First-principles data

compound, case, functional, remark, "ΔEB(In 1s, initial state) with respect to the pristine-film In average [eV]", initial-state ΔBE(In 1s) vs. the same atom without the defect [eV]
InGaZnO₄ quenched into the amorphous state at 270 K ps⁻¹, "In atom (bonded to 5 O; 3.46 Å from the defect) at interstitial H (charge +1; as a hydroxyl; nearest metals Zn at 2.6 Å, Zn at 2.6 Å, Zn at 2.7 Å, In at 2.9 Å and Ga at 3.1 Å)", r²SCAN, "not checked against measurements; a learned potential made the glass; without the cell's charged background, about 0.2 eV higher per unit of positive charge; with the core hole its sign may differ", 0.58, 0.01